Computed values

GW (G0W0 from PBE) gives Sc2BiAlO6 (space group #146) a calculated direct gap E_g,dir of 4.195 eV.